| formula | symmetry | system | functional | remark | result |
|---|---|---|---|---|---|
| monoclinic Sr6CoRu2O12 | C2/m | - | r²SCAN+U | - | rms displacement along one axis at 0 K (Sr) 0.040 Å; rms displacement along one axis at 0 K (Co) 0.038 Å; rms displacement along one axis at 0 K (Ru) 0.030 Å; rms displacement along one axis at 0 K (O) 0.061 Å |
| orthorhombic BaSrMgAsP | Cmc21 | - | HSE06 + SOC | - | undoped conductivity over relaxation time (a, 900 K) 0.00065 ×10¹⁸ per Ω m s; undoped conductivity over relaxation time (b, 900 K) 0.00017 ×10¹⁸ per Ω m s; undoped conductivity over relaxation time (c, 900 K) 0.00030 ×10¹⁸ per Ω m s |
| tetragonal Ag3AsSe4 | I-42m | electrons as charge carriers | HSE06 + SOC | - | Seebeck coefficient at 600 K (doping 1e+18 per cm³) -294 μV/K; Seebeck coefficient at 600 K (doping 1e+19 per cm³) -134 μV/K; Seebeck coefficient at 600 K (doping 1e+20 per cm³) -95 μV/K |
| Nb2B3 | Cmcm | - | DFT-r2SCAN | - | highest phonon frequency 785 cm-1; mean phonon frequency 447 cm-1; Debye temperature of the mean phonon frequency 857 K; widest phonon gap 161 cm-1; zero point energy 83.1 meV/atom; isochoric specific heat at 298 K 0.388 J/(g K) |
| KSb2 | C2/m | - | r²SCAN+rVV10 | - | highest mode slope 1.6 cm-1/GPa; highest mode Gruneisen parameter 0.19; least Gruneisen parameter of modes from 50 cm-1 0.0; bulk modulus 21 GPa |
| cubic Mg6CoO8 | Fm-3m | - | r²SCAN+U | without LO-TO splitting | highest zone-center phonon 590 cm-1 |
| orthorhombic Rb2PdSe2 | Immm | at a temperature of 300 K | r²SCAN+rVV10 | - | lattice thermal conductivity (a) 4.3 W/(m K); lattice thermal conductivity (b) 1.6 W/(m K); lattice thermal conductivity (c) 1.6 W/(m K) |
| orthorhombic Ni2Pd | Immm | - | DFT-PBEsol | - | resistivity at 300 K (a) 2.3 μΩ cm; resistivity at 300 K (b) 2.4 μΩ cm; resistivity at 300 K (c) 2.3 μΩ cm |
| rhombohedral CsGeBr3 | R3m | - | r²SCAN+rVV10 | - | mean on site force constant (Cs) 13 N/m; mean on site force constant (Ge) 90 N/m; mean on site force constant (Br) 42 N/m |
| beta-Si3N4 | P63/m | - | DFT-r2SCAN | - | band edge's slope at 300 K (conduction edge at a fixed lattice) -0.16 meV/K; band edge's zero point shift (conduction edge at a fixed lattice) -201 meV; band edge's shift at 300 K (conduction edge at a fixed lattice) -222 meV |
| rhombohedral Bi2Ge3Te6 | R3m | - | r²SCAN+rVV10 | - | highest mode slope 2.4 cm-1/GPa; highest mode Gruneisen parameter 0.38; least Gruneisen parameter of modes from 50 cm-1 0.1; bulk modulus 30 GPa |
| tetragonal FeCo4 | I4/m | - | DFT-PBEsol | - | resistivity at 300 K (a) 3.3 μΩ cm; resistivity at 300 K (c) 3.7 μΩ cm |
| BaSrMnSe3 | Pnma | at 600 K | r²SCAN+rVV10 | - | median free path (heat carriers) 6.6 nm; median speed (heat carriers) 1.9 km/s; median lifetime (heat carriers) 3.7 ps |
| tetragonal SrBi2Ta2O9 | - | p-type carriers | r²SCAN + SOC | - | Seebeck coefficient at 900 K (doping 1e+18 per cm³) 837 μV/K; Seebeck coefficient at 900 K (doping 1e+19 per cm³) 638 μV/K; Seebeck coefficient at 900 K (doping 1e+20 per cm³) 440 μV/K; Seebeck coefficient at 900 K (doping 1e+21 per cm³) 239 μV/K |
| triclinic K4GeO4 | P-1 | - | DFT-r2SCAN | - | highest phonon frequency 733 cm-1; highest longitudinal phonon frequency at gamma 733 cm-1; mean phonon frequency 259 cm-1; Debye temperature of the mean phonon frequency 496 K; widest phonon gap 230 cm-1; zero point energy 48.1 meV/atom |
| monoclinic CeZrF7 | P21 | - | r²SCAN+U and HSE06 | signs depend on the cell's orientation | piezoelectric strain coefficient (d34) -0.9 pC/N; piezoelectric strain coefficient (d36) 1.1 pC/N |